First-principles data

the RPA on the spins' coupling (on r2SCAN+U's orbitals) predicts that La2Tc3O9 in P-3c1 has a lead of parallel spins by the RPA of -322 meV per magnetic atom and a coupling across one anion by the RPA of -53.6 meV.
DFT-r2SCAN gives the ZrMn2Ir3 (0001) surface in P-3m1 a surface energy of 2.07 J/m².
DFT-r2SCAN gives the Co3CuBeSi3 (10-11) surface in R3 (nonmagnetic calculation) a surface energy of 2.05 J/m².
DFT-r2SCAN gives the BaReO3 (210) surface in Pm-3m a surface energy of 1.44 J/m².
PBEsol+DMFT at 600 K with a fixed double counting predicts that La8Fe4Ti4As3N12S in P4mm (double counting: fixed, bands: pbesol, kelvin: 600) has a magnetic ions' share of the states at the poorer edge of the gap by DMFT, taken as 0 if there is no gap or a wide band sets it of 0.00 %.
r2SCAN+rVV10 predicts that Ni4Pd in R-3m has a largest atomic moment of 0.86 μB, a magnetisation of 0.68 T, a size of the spin polarisation at Fermi level of 72 % and a lead of parallel spins over the best other order of 8 meV per magnetic atom.
r2SCAN+rVV10 gives SrCaTiO4 in P4/nmm a formation energy of -3.41 eV per atom.
DFT-r2SCAN predicts that Ta4N in P2_1/c has a density of 15.75 g/cm³, an energy above competing phases of 2 meV/atom, a cohesive energy of 7.95 eV/atom and a states at Fermi level of 0.52 per eV per atom.